Relaxed structures from a DFT study of these cases:
- MoCl5 adsorbed on a full inhibitor layer of ethanol (bound by EtOH + OH* → C2H5O* + H2O; 4.5 per nm²) on hydroxylated monoclinic ZrO2(-111), with 4.5 bridging OH per nm²
- the reaction [C2H5O]* + MoCl5 → Cl* + [C2H5O]MoCl4 at a full inhibitor layer of ethanol (bound by EtOH + OH* → C2H5O* + H2O; 4.5 per nm²) on hydroxylated monoclinic ZrO2(-111), with 4.5 bridging OH per nm²
- the reaction MoCl5 → MoCl4* + Cl* at a full inhibitor layer of ethanol (bound by EtOH + OH* → C2H5O* + H2O; 4.5 per nm²) on hydroxylated monoclinic ZrO2(-111), with 4.5 bridging OH per nm²
- MoCl5 adsorbed on a full inhibitor layer of ethanol (bound by EtOH + OH* → C2H5O* + H2O; 4.5 per nm²), less one molecule per cell, on hydroxylated monoclinic ZrO2(-111), with 4.5 bridging OH per nm²
- the reaction O-H* + MoCl5 → O-MoCl4* + HCl at a full inhibitor layer of ethanol (bound by EtOH + OH* → C2H5O* + H2O; 4.5 per nm²), less one molecule per cell, on hydroxylated monoclinic ZrO2(-111), with 4.5 bridging OH per nm²
- the reaction MoCl5 → MoCl4* + Cl* at a full inhibitor layer of ethanol (bound by EtOH + OH* → C2H5O* + H2O; 4.5 per nm²), less one molecule per cell, on hydroxylated monoclinic ZrO2(-111), with 4.5 bridging OH per nm²
- the reaction [C2H5O]* + MoCl5 → Cl* + [C2H5O]MoCl4 at a full inhibitor layer of ethanol (bound by EtOH + OH* → C2H5O* + H2O; 4.5 per nm²), less one molecule per cell, on hydroxylated monoclinic ZrO2(-111), with 4.5 bridging OH per nm²

They can include metastable forms and reference structures, such as a clean host or a free molecule. Learned potentials proposed many of the starting structures, and made any amorphous part.

A slab (C12Cl5H36MoO78Zr36, net moment 1 μB), relaxed in r2SCAN+rVV10 with the first 45 atoms held:
168
Lattice="11.9703 0 0 -4.9808 11.1149 0 0 0 27.5" pbc="T T F"
H 0.136 2.003 6.001
H 6.455 5.707 6.001
H 0.808 9.414 6
H 7.439 2.711 6.131
H 1.79 6.416 6.131
H -3.862 10.115 6.135
O -0.314 2.757 6.399
O 6.005 6.461 6.4
O 0.357 10.167 6.4
O 7.946 3.331 6.665
O 2.297 7.037 6.664
O -3.355 10.739 6.665
O 10.665 0.424 7.316
O 5.014 4.129 7.315
O -0.636 7.834 7.316
O 4.149 0.677 7.63
O 8.146 0.699 7.563
Zr 9.684 2.355 7.648
O -1.501 4.382 7.631
O 2.496 4.404 7.561
Zr 4.033 6.059 7.648
O -3.155 8.109 7.562
O 4.819 8.087 7.63
Zr -1.617 9.764 7.647
Zr 3.741 2.632 8.046
Zr -1.91 6.337 8.046
Zr 4.411 10.042 8.046
Zr 6.226 0.108 8.101
Zr 0.575 3.813 8.1
Zr 6.894 7.518 8.101
O 1.751 2.014 8.175
O 8.07 5.719 8.178
O 2.42 9.424 8.178
Zr 0.501 0.4 8.405
Zr 6.821 4.106 8.405
Zr 1.17 7.811 8.405
O 5.89 2.14 8.743
O 0.24 5.845 8.743
O 6.559 9.55 8.743
O -0.659 2.231 9.026
O 5.661 5.936 9.027
O 0.01 9.641 9.027
O 8.57 3.07 9.241
O 2.919 6.775 9.241
O -2.731 10.48 9.241
O 3.793 3.023 9.972
O -1.85 6.716 9.995
O 4.471 10.433 9.991
O 6.68 0.175 10.303
O 1.026 3.9 10.313
O 7.357 7.606 10.322
O 0.243 0.312 10.541
O 6.563 4.024 10.543
O 0.916 7.732 10.544
Zr 5.566 2.028 10.835
Zr -0.1 5.741 10.862
Zr 6.22 9.444 10.856
O 4.248 0.459 11.026
O -1.403 4.167 11.043
O 4.911 7.882 11.001
Zr -0.27 2.33 11.152
Zr 6.042 6.045 11.165
Zr 0.396 9.743 11.156
Zr 8.616 3.537 11.276
Zr 2.97 7.271 11.259
Zr -2.678 10.967 11.256
O 9.762 1.722 11.438
O 4.095 5.446 11.423
O -1.561 9.14 11.421
Zr 8.426 0.159 11.588
Zr 2.771 3.871 11.567
Zr -2.864 7.564 11.593
O 1.786 1.867 11.879
O 8.116 5.569 11.882
O 2.455 9.297 11.899
O 7.304 1.974 12.052
O 1.657 5.713 12.097
O -4 9.405 12.108
O 4.507 2.888 12.39
O -1.096 6.617 12.472
O 5.209 10.304 12.468
O -0.189 2.84 13.185
O 6.118 6.607 13.171
O 0.445 10.204 13.186
O 3.336 7.393 13.413
O -2.332 11.057 13.43
O 8.991 3.61 13.453
O 8.141 0.082 13.713
O 2.451 3.753 13.671
O -3.195 7.465 13.702
Zr 1.556 1.768 14.044
Zr 7.848 5.466 14.003
O 6.557 3.896 14.087
Zr 2.206 9.197 14.055
O 0.222 0.219 14.214
Zr 4.585 3.279 14.321
Zr 2.138 5.802 14.314
O 0.936 7.605 14.307
Zr -3.586 9.481 14.286
Zr 7.726 2.094 14.368
Zr -1.065 6.977 14.448
Zr 5.237 10.746 14.417
O 5.754 1.468 14.597
Zr -1.219 3.579 14.727
O 4.22 5.257 14.697
Zr -0.629 10.995 14.714
O 0.183 5.22 14.759
Zr 4.998 7.275 14.756
O 6.48 8.941 14.829
O -1.508 8.969 14.869
O 9.817 1.639 15.006
O 3.334 1.758 15.116
O -2.335 5.402 15.069
O 3.995 9.191 15.145
O 6.739 6.282 15.684
O 1.092 10.096 15.711
O 0.566 2.704 15.757
O 2.989 6.741 16.071
O -2.879 10.562 16.067
H 2.218 3.89 16.186
O 7.61 2.696 16.298
H 6.154 4.119 16.622
H 6.998 0.526 16.74
C 1.33 3.466 16.687
H 8.023 7.585 16.651
H 1.59 8.126 16.736
H 5.654 2.426 16.862
C 7.385 6.714 16.87
C 1.553 10.667 16.933
C 6.487 3.14 17.008
H 0.741 4.323 17.025
C 2.209 7.305 17.11
H 6.695 9.809 17.149
H 8.053 5.921 17.221
H 0.033 0.421 17.403
H 2.319 10.019 17.364
C -3.184 10.301 17.406
H 4.61 0.39 17.483
H 2.416 1.818 17.505
H 1.504 6.539 17.455
H 5.676 7.836 17.525
Cl -1.073 6.929 17.558
H -2.906 9.256 17.649
Cl 10.153 3.663 17.673
C -4.663 10.524 17.7
C 1.807 2.647 17.862
C 6.353 7.068 17.91
C 0.386 10.817 17.889
H 3.74 8.541 18.004
H -0.091 9.851 18.071
H -2.572 10.936 18.056
H 5.76 6.189 18.171
C 3.033 7.76 18.293
H 0.968 2.259 18.442
H 2.419 3.271 18.518
C 6.75 3.255 18.501
H 7.45 4.061 18.722
H 3.591 6.929 18.728
H 5.689 0.126 18.843
H 6.808 7.469 18.815
H 7.112 10.4 18.767
H 7.176 2.326 18.886
H 5.818 3.459 19.034
H 2.373 8.167 19.063
Mo -1.321 5.233 19.238
Cl 0.797 5.565 19.872
Cl 9.015 6.451 20.161
Cl -1.576 3.581 20.836

A slab (C12Cl5H36MoO78Zr36, net moment 1 μB), relaxed in r2SCAN+rVV10 with the first 45 atoms held:
168
Lattice="11.9703 0 0 -4.9808 11.1149 0 0 0 27.5" pbc="T T F"
H 0.136 2.003 6.001
H 6.455 5.707 6.001
H 0.808 9.414 6
H 7.439 2.711 6.131
H 1.79 6.416 6.131
H -3.862 10.115 6.135
O -0.314 2.757 6.399
O 6.005 6.461 6.4
O 0.357 10.167 6.4
O 7.946 3.331 6.665
O 2.297 7.037 6.664
O -3.355 10.739 6.665
O 10.665 0.424 7.316
O 5.014 4.129 7.315
O -0.636 7.834 7.316
O 4.149 0.677 7.63
O 8.146 0.699 7.563
Zr 9.684 2.355 7.648
O -1.501 4.382 7.631
O 2.496 4.404 7.561
Zr 4.033 6.059 7.648
O -3.155 8.109 7.562
O 4.819 8.087 7.63
Zr -1.617 9.764 7.647
Zr 3.741 2.632 8.046
Zr -1.91 6.337 8.046
Zr 4.411 10.042 8.046
Zr 6.226 0.108 8.101
Zr 0.575 3.813 8.1
Zr 6.894 7.518 8.101
O 1.751 2.014 8.175
O 8.07 5.719 8.178
O 2.42 9.424 8.178
Zr 0.501 0.4 8.405
Zr 6.821 4.106 8.405
Zr 1.17 7.811 8.405
O 5.89 2.14 8.743
O 0.24 5.845 8.743
O 6.559 9.55 8.743
O -0.659 2.231 9.026
O 5.661 5.936 9.027
O 0.01 9.641 9.027
O 8.57 3.07 9.241
O 2.919 6.775 9.241
O -2.731 10.48 9.241
O 3.801 3.036 9.988
O -1.85 6.731 9.978
O 4.473 10.441 9.981
O 6.684 0.198 10.315
O 1.033 3.884 10.312
O 7.348 7.602 10.304
O 0.245 0.323 10.546
O 6.567 4.026 10.54
O 0.911 7.732 10.54
Zr 5.553 2.042 10.849
Zr -0.087 5.735 10.847
Zr 6.22 9.439 10.843
O 4.244 0.473 10.986
O -1.399 4.166 11.013
O 4.908 7.867 10.998
Zr 6.048 6.036 11.147
Zr -0.266 2.333 11.186
Zr 0.386 9.751 11.158
Zr 8.629 3.568 11.261
Zr 2.964 7.254 11.27
Zr -2.682 10.994 11.259
O -1.551 9.152 11.444
O 9.753 1.727 11.453
O 4.113 5.437 11.47
Zr 8.423 0.161 11.571
Zr 2.764 3.859 11.6
Zr -2.874 7.57 11.563
O 1.793 1.89 11.914
O 8.112 5.586 11.886
O 2.442 9.286 11.885
O 7.308 2.006 12.1
O 1.652 5.694 12.065
O -3.993 9.407 12.075
O 4.533 2.885 12.447
O -1.128 6.605 12.423
O 5.151 10.24 12.432
O -0.193 2.876 13.202
O 6.172 6.648 13.156
O 0.461 10.324 13.185
O 9.028 3.684 13.407
O 3.333 7.365 13.447
O -2.275 11.082 13.388
O 8.115 0.078 13.689
O 2.485 3.791 13.725
O -3.173 7.503 13.678
O 0.192 0.225 13.963
Zr 2.219 9.203 14.025
Zr 1.548 1.752 14.114
O 6.563 3.953 14.087
Zr 7.908 5.492 14.066
O 0.907 7.642 14.149
Zr -3.554 9.537 14.247
Zr 7.747 2.112 14.29
Zr 4.604 3.369 14.377
Zr 2.079 5.808 14.362
Zr -1.065 7.048 14.362
Zr 5.253 10.729 14.361
Zr -1.288 3.618 14.729
O 0.12 5.227 14.708
Zr 5.092 7.302 14.671
Zr -0.635 11.011 14.738
O 6.523 8.994 14.823
O 5.877 1.589 14.872
O 9.813 1.558 14.894
O 4.199 5.371 14.916
O -1.515 9.011 14.935
O 3.414 1.814 15.085
O -2.296 5.54 15.137
O 4.004 9.147 15.124
O 0.418 2.638 15.737
O 6.787 6.358 15.708
O 1.098 10.028 15.69
O -2.969 10.925 15.81
O 8.457 3.344 15.935
O 2.182 6.415 16.286
H 1.573 4.061 16.711
H 7.838 7.819 16.734
H 7.355 0.119 16.77
H 0.854 7.9 16.813
C 0.958 3.18 16.94
C 7.179 6.96 16.934
C 1.659 10.417 16.932
H 0.281 6.244 17.051
C 1.171 6.894 17.129
H -0.064 0.693 17.203
H 5.411 8.212 17.158
H 6.815 10.038 17.229
C -3.138 10.81 17.205
C 8.177 3.638 17.27
H 7.182 4.117 17.344
H 1.609 2.437 17.409
H -0.809 4.332 17.426
H 2.223 9.577 17.353
H 5.016 0.62 17.488
H 7.748 6.243 17.528
H 8.904 4.375 17.635
H -2.708 9.855 17.552
C -4.6 10.898 17.611
H 2.414 0.493 17.699
C 5.944 7.412 17.691
Cl 4.528 3.706 17.79
H 5.263 6.57 17.84
H 9.07 1.792 17.932
C -0.161 3.571 17.882
C 0.557 10.849 17.876
H 7.3 1.797 17.974
H -0.168 10.041 18.005
H -0.772 2.706 18.148
C 8.19 2.401 18.153
C 1.641 6.919 18.571
H 2.531 7.545 18.673
H 6.203 7.815 18.672
H -4.701 10.914 18.7
H 0.236 4.006 18.801
H 5.928 -0.001 18.86
H 1.902 5.911 18.899
H 8.204 2.682 19.206
H 0.863 7.307 19.234
Cl 2.664 2.265 20.038
Mo 4.573 3.594 20.025
Cl 6.512 4.878 20.058
Cl 5.681 1.959 21.091
Cl 3.544 5.108 21.305

A slab (C12Cl5H36MoO78Zr36, net moment 1 μB), relaxed in r2SCAN+rVV10 with the first 45 atoms held:
168
Lattice="11.9703 0 0 -4.9808 11.1149 0 0 0 27.5" pbc="T T F"
H 0.136 2.003 6.001
H 6.455 5.707 6.001
H 0.808 9.414 6
H 7.439 2.711 6.131
H 1.79 6.416 6.131
H -3.862 10.115 6.135
O -0.314 2.757 6.399
O 6.005 6.461 6.4
O 0.357 10.167 6.4
O 7.946 3.331 6.665
O 2.297 7.037 6.664
O -3.355 10.739 6.665
O 10.665 0.424 7.316
O 5.014 4.129 7.315
O -0.636 7.834 7.316
O 4.149 0.677 7.63
O 8.146 0.699 7.563
Zr 9.684 2.355 7.648
O -1.501 4.382 7.631
O 2.496 4.404 7.561
Zr 4.033 6.059 7.648
O -3.155 8.109 7.562
O 4.819 8.087 7.63
Zr -1.617 9.764 7.647
Zr 3.741 2.632 8.046
Zr -1.91 6.337 8.046
Zr 4.411 10.042 8.046
Zr 6.226 0.108 8.101
Zr 0.575 3.813 8.1
Zr 6.894 7.518 8.101
O 1.751 2.014 8.175
O 8.07 5.719 8.178
O 2.42 9.424 8.178
Zr 0.501 0.4 8.405
Zr 6.821 4.106 8.405
Zr 1.17 7.811 8.405
O 5.89 2.14 8.743
O 0.24 5.845 8.743
O 6.559 9.55 8.743
O -0.659 2.231 9.026
O 5.661 5.936 9.027
O 0.01 9.641 9.027
O 8.57 3.07 9.241
O 2.919 6.775 9.241
O -2.731 10.48 9.241
O 3.798 3.039 9.984
O -1.848 6.729 9.981
O 4.473 10.448 9.984
O 6.684 0.184 10.311
O 1.031 3.887 10.307
O 7.349 7.603 10.306
O 0.248 0.321 10.542
O 6.566 4.028 10.537
O 0.914 7.733 10.544
Zr 5.557 2.039 10.849
Zr 6.215 9.443 10.848
Zr -0.089 5.731 10.851
O 4.249 0.471 10.999
O -1.404 4.164 11.023
O 4.905 7.873 10.994
Zr 6.044 6.038 11.135
Zr -0.258 2.327 11.163
Zr 0.394 9.749 11.164
Zr 8.622 3.547 11.264
Zr 2.961 7.257 11.273
Zr -2.677 10.992 11.255
O -1.551 9.149 11.437
O 9.764 1.725 11.462
O 4.108 5.446 11.464
Zr 8.419 0.164 11.583
Zr 2.766 3.867 11.597
Zr -2.867 7.573 11.561
O 1.806 1.887 11.902
O 8.112 5.576 11.877
O 2.45 9.288 11.899
O 7.303 1.996 12.068
O 1.649 5.697 12.07
O -3.989 9.407 12.077
O 4.538 2.914 12.438
O -1.126 6.599 12.438
O 5.157 10.246 12.442
O 6.159 6.642 13.145
O -0.146 2.911 13.162
O 0.458 10.283 13.19
O 8.988 3.662 13.444
O -2.264 11.088 13.389
O 3.329 7.367 13.46
O 8.13 0.078 13.712
O 2.494 3.8 13.725
O -3.174 7.49 13.678
O 0.197 0.235 13.948
Zr 7.895 5.497 14.021
Zr 2.217 9.208 14.044
Zr 1.568 1.749 14.108
O 6.57 3.958 14.181
O 0.902 7.64 14.184
Zr -3.55 9.532 14.241
Zr 7.737 2.104 14.364
Zr 4.593 3.361 14.374
Zr 2.088 5.817 14.381
Zr -1.074 7.025 14.384
Zr 5.259 10.756 14.37
O 5.789 1.545 14.737
Zr -1.236 3.596 14.662
O 0.122 5.23 14.714
Zr 5.101 7.316 14.673
Zr -0.63 11.026 14.734
O 6.526 9.004 14.818
O 9.857 1.615 14.881
O -1.52 8.987 14.935
O 4.195 5.382 14.952
O 3.384 1.835 15.128
O -2.337 5.459 15.147
O 4.015 9.148 15.137
O 0.429 2.628 15.714
O 6.807 6.391 15.693
O 1.107 10.071 15.71
O -2.975 10.91 15.802
O 7.981 2.754 16.261
O 2.147 6.398 16.325
H 7.982 7.832 16.605
H 0.852 7.944 16.738
H 7.255 0.311 16.762
H 1.455 4.077 16.771
H 6.624 4.216 16.783
C 7.393 6.936 16.863
C 1.624 10.558 16.942
C 0.863 3.172 16.955
H 0.214 6.317 17.029
H -0.115 0.671 17.133
C 1.121 6.945 17.11
C 7.103 3.312 17.195
H 6.772 10.016 17.178
C -3.183 10.798 17.189
H -0.956 4.289 17.344
H 8.089 6.207 17.286
H 4.864 0.648 17.412
H 6.294 2.595 17.414
H 5.618 8.034 17.448
H 2.236 9.777 17.406
H 1.504 2.444 17.46
H -2.753 9.851 17.555
C -4.655 10.883 17.56
H 2.353 0.487 17.69
C -0.334 3.517 17.82
C 6.318 7.3 17.866
C 0.479 10.951 17.855
H -0.957 2.64 18.004
H -0.177 10.098 18.042
Cl 3.919 4.271 18.096
H 5.754 6.412 18.158
H 8.69 4.305 18.252
C 7.838 3.662 18.478
C 1.526 7.036 18.57
H -4.779 10.914 18.646
H 2.46 7.594 18.673
H 5.822 0.21 18.815
H -0.015 3.927 18.781
H 6.75 7.745 18.765
H 8.215 2.76 18.965
H 1.677 6.042 18.992
H 7.189 4.189 19.181
H 0.753 7.538 19.157
Cl 2.787 1.72 19.937
Mo 3.905 3.723 20.226
Cl 5.016 5.624 20.912
Cl 5.592 2.521 21.111
Cl 2.139 4.417 21.437

A slab (C12H36O78Zr36), relaxed in r2SCAN+rVV10 with the first 45 atoms held:
162
Lattice="11.9703 0 0 -4.9808 11.1149 0 0 0 27.5" pbc="T T F"
H 0.136 2.003 6.001
H 6.455 5.707 6.001
H 0.808 9.414 6
H 7.439 2.711 6.131
H 1.79 6.416 6.131
H -3.862 10.115 6.135
O -0.314 2.757 6.399
O 6.005 6.461 6.4
O 0.357 10.167 6.4
O 7.946 3.331 6.665
O 2.297 7.037 6.664
O -3.355 10.739 6.665
O 10.665 0.424 7.316
O 5.014 4.129 7.315
O -0.636 7.834 7.316
O 4.149 0.677 7.63
O 8.146 0.699 7.563
Zr 9.684 2.355 7.648
O -1.501 4.382 7.631
O 2.496 4.404 7.561
Zr 4.033 6.059 7.648
O -3.155 8.109 7.562
O 4.819 8.087 7.63
Zr -1.617 9.764 7.647
Zr 3.741 2.632 8.046
Zr -1.91 6.337 8.046
Zr 4.411 10.042 8.046
Zr 6.226 0.108 8.101
Zr 0.575 3.813 8.1
Zr 6.894 7.518 8.101
O 1.751 2.014 8.175
O 8.07 5.719 8.178
O 2.42 9.424 8.178
Zr 0.501 0.4 8.405
Zr 6.821 4.106 8.405
Zr 1.17 7.811 8.405
O 5.89 2.14 8.743
O 0.24 5.845 8.743
O 6.559 9.55 8.743
O -0.659 2.231 9.026
O 5.661 5.936 9.027
O 0.01 9.641 9.027
O 8.57 3.07 9.241
O 2.919 6.775 9.241
O -2.731 10.48 9.241
O 3.797 3.039 9.983
O -1.848 6.728 9.982
O 4.474 10.448 9.985
O 6.683 0.184 10.31
O 1.03 3.887 10.306
O 7.35 7.604 10.307
O 0.247 0.321 10.542
O 6.566 4.028 10.536
O 0.913 7.733 10.543
Zr 5.557 2.039 10.849
Zr 6.215 9.443 10.849
Zr -0.09 5.731 10.85
O 4.249 0.471 11.002
O -1.404 4.162 11.025
O 4.905 7.874 10.992
Zr 6.044 6.038 11.135
Zr -0.258 2.326 11.162
Zr 0.394 9.749 11.163
Zr 8.622 3.546 11.266
Zr 2.961 7.259 11.271
Zr -2.677 10.991 11.257
O -1.553 9.149 11.437
O 9.766 1.724 11.466
O 4.108 5.447 11.463
Zr 8.42 0.163 11.584
Zr 2.765 3.866 11.595
Zr -2.868 7.573 11.563
O 1.804 1.886 11.902
O 8.113 5.575 11.876
O 2.45 9.29 11.897
O 7.304 1.994 12.065
O 1.649 5.697 12.068
O -3.99 9.409 12.081
O 4.534 2.914 12.434
O -1.126 6.598 12.439
O 5.159 10.247 12.448
O 6.166 6.655 13.14
O -0.145 2.912 13.165
O 0.456 10.272 13.19
O 8.992 3.659 13.449
O -2.269 11.088 13.395
O 3.325 7.375 13.454
O 8.134 0.08 13.713
O 2.489 3.796 13.722
O -3.174 7.491 13.678
O 0.195 0.239 13.963
Zr 7.895 5.497 14.021
Zr 2.215 9.207 14.045
Zr 1.573 1.752 14.112
O 6.571 3.953 14.166
O 0.901 7.64 14.189
Zr -3.552 9.532 14.25
Zr 7.734 2.103 14.368
Zr 4.593 3.361 14.37
Zr 2.092 5.817 14.375
Zr -1.075 7.026 14.384
Zr 5.257 10.76 14.376
O 5.781 1.532 14.708
Zr -1.228 3.599 14.661
O 0.125 5.235 14.728
Zr 5.096 7.313 14.666
Zr -0.629 11.027 14.731
O 6.528 9.007 14.835
O 9.845 1.625 14.912
O 4.205 5.384 14.912
O -1.524 8.984 14.94
O 3.384 1.835 15.132
O -2.338 5.458 15.148
O 4.015 9.15 15.136
O 0.44 2.636 15.719
O 6.798 6.376 15.683
O 1.105 10.065 15.712
O -2.974 10.906 15.819
O 7.874 2.714 16.288
O 2.195 6.398 16.307
H 7.933 7.745 16.738
H 7.215 0.317 16.789
H 1.462 4.045 16.842
H 6.518 4.184 16.789
H 0.882 7.901 16.815
C 7.321 6.845 16.912
C 1.623 10.533 16.949
C 0.827 3.161 16.984
H 0.311 6.254 17.118
H -0.133 0.629 17.151
H 6.04 2.528 17.194
C 6.9 3.219 17.157
C 1.203 6.905 17.154
H 6.788 9.972 17.185
C -3.181 10.791 17.206
H -0.986 4.323 17.284
H 7.982 6.082 17.334
H 2.272 9.762 17.379
H 4.814 0.52 17.473
H 1.417 2.41 17.518
H 5.545 7.96 17.458
H -2.739 9.848 17.57
C -4.656 10.846 17.574
H 2.34 0.489 17.71
C -0.413 3.527 17.781
H -1.067 2.662 17.909
C 6.185 7.165 17.864
C 0.476 10.847 17.89
H 5.568 6.281 18.032
H -0.134 9.958 18.064
H 8.324 4.066 18.536
C 7.466 3.39 18.556
C 1.706 6.981 18.585
H 2.585 7.627 18.643
H -4.786 10.867 18.66
H -0.146 3.915 18.766
H 6.563 7.521 18.825
H 5.82 0.104 18.851
H 1.992 5.991 18.942
H 7.806 2.43 18.95
H 6.715 3.8 19.235
H 0.935 7.382 19.249

A slab (C12H36O78Zr36), relaxed in r2SCAN+rVV10 with the first 45 atoms held:
162
Lattice="11.9703 0 0 -4.9808 11.1149 0 0 0 27.5" pbc="T T F"
H 0.136 2.003 6.001
H 6.455 5.707 6.001
H 0.808 9.414 6
H 7.439 2.711 6.131
H 1.79 6.416 6.131
H -3.862 10.115 6.135
O -0.314 2.757 6.399
O 6.005 6.461 6.4
O 0.357 10.167 6.4
O 7.946 3.331 6.665
O 2.297 7.037 6.664
O -3.355 10.739 6.665
O 10.665 0.424 7.316
O 5.014 4.129 7.315
O -0.636 7.834 7.316
O 4.149 0.677 7.63
O 8.146 0.699 7.563
Zr 9.684 2.355 7.648
O -1.501 4.382 7.631
O 2.496 4.404 7.561
Zr 4.033 6.059 7.648
O -3.155 8.109 7.562
O 4.819 8.087 7.63
Zr -1.617 9.764 7.647
Zr 3.741 2.632 8.046
Zr -1.91 6.337 8.046
Zr 4.411 10.042 8.046
Zr 6.226 0.108 8.101
Zr 0.575 3.813 8.1
Zr 6.894 7.518 8.101
O 1.751 2.014 8.175
O 8.07 5.719 8.178
O 2.42 9.424 8.178
Zr 0.501 0.4 8.405
Zr 6.821 4.106 8.405
Zr 1.17 7.811 8.405
O 5.89 2.14 8.743
O 0.24 5.845 8.743
O 6.559 9.55 8.743
O -0.659 2.231 9.026
O 5.661 5.936 9.027
O 0.01 9.641 9.027
O 8.57 3.07 9.241
O 2.919 6.775 9.241
O -2.731 10.48 9.241
O 3.799 3.029 9.992
O -1.848 6.729 9.978
O 4.469 10.441 9.98
O 6.683 0.195 10.317
O 1.033 3.883 10.315
O 7.348 7.603 10.301
O 0.247 0.325 10.547
O 6.566 4.024 10.538
O 0.91 7.729 10.542
Zr -0.087 5.73 10.849
Zr 6.22 9.44 10.838
Zr 5.556 2.042 10.852
O 4.248 0.474 11
O -1.401 4.163 11.02
O 4.907 7.868 10.998
Zr 6.042 6.037 11.133
Zr -0.265 2.334 11.195
Zr 0.389 9.749 11.16
Zr 8.628 3.554 11.259
Zr 2.96 7.251 11.271
Zr -2.681 10.996 11.261
O 9.753 1.723 11.448
O -1.55 9.152 11.441
O 4.107 5.438 11.458
Zr 8.417 0.161 11.579
Zr 2.765 3.861 11.606
Zr -2.868 7.574 11.556
O 1.8 1.889 11.918
O 8.108 5.584 11.872
O 2.441 9.281 11.89
O 7.306 2.004 12.102
O 1.647 5.691 12.072
O -3.988 9.406 12.069
O -1.129 6.599 12.43
O 5.147 10.233 12.421
O 4.558 2.913 12.457
O 6.156 6.618 13.148
O -0.182 2.886 13.206
O 0.458 10.299 13.191
O 9.003 3.684 13.411
O -2.266 11.085 13.396
O 3.319 7.355 13.451
O 8.107 0.056 13.699
O 2.486 3.79 13.731
O -3.173 7.499 13.67
O 0.207 0.213 13.947
Zr 7.897 5.505 14.023
Zr 2.215 9.192 14.034
Zr 1.543 1.753 14.12
O 6.595 3.946 14.243
O 0.895 7.63 14.173
Zr -3.547 9.534 14.243
Zr 7.769 2.103 14.334
Zr 5.261 10.711 14.342
Zr 4.606 3.357 14.392
Zr 2.066 5.799 14.377
Zr -1.076 7.025 14.374
Zr -1.317 3.586 14.742
O 0.099 5.221 14.735
Zr 5.085 7.294 14.669
Zr -0.625 11.014 14.737
O 9.864 1.544 14.769
O 5.856 1.557 14.847
O 6.522 8.985 14.797
O 4.203 5.367 14.929
O -1.516 8.996 14.938
O 3.403 1.82 15.11
O -2.346 5.501 15.149
O 4.005 9.126 15.135
O 0.404 2.62 15.749
O 6.808 6.423 15.698
O 1.103 10.029 15.706
O -2.985 10.909 15.826
O 8.547 3.046 16.086
O 2.181 6.392 16.304
H 7.852 7.958 16.612
H 7.27 0.214 16.794
H 1.505 4.031 16.796
H 7.146 4.417 16.763
H 0.853 7.88 16.816
C 7.334 7.021 16.867
C 1.652 10.445 16.944
C 0.868 3.156 16.982
C 7.913 3.731 17.143
H 0.308 6.228 17.133
H -0.13 0.659 17.16
C 1.192 6.89 17.158
H 6.758 10.004 17.156
C -3.198 10.785 17.211
H 8.079 6.356 17.311
H 2.292 9.649 17.341
H -0.91 4.34 17.363
H 5.488 8.014 17.424
H 4.893 0.473 17.532
H 1.479 2.405 17.493
H 6.47 2.211 17.616
H -2.771 9.834 17.57
C -4.674 10.861 17.57
H 2.332 0.472 17.727
H 8.664 4.337 17.667
C -0.314 3.554 17.847
C 6.212 7.305 17.846
C 0.533 10.766 17.914
H -0.966 2.699 18.04
C 7.263 2.767 18.117
H 5.681 6.382 18.091
H -0.103 9.89 18.06
H 7.991 2.052 18.508
C 1.707 6.98 18.584
H 2.581 7.635 18.63
H -4.815 10.859 18.654
H 0.021 3.967 18.801
H 6.592 7.751 18.768
H 2.009 5.994 18.942
H 0.92 11.086 18.883
H 6.822 3.311 18.957
H 0.94 7.375 19.255
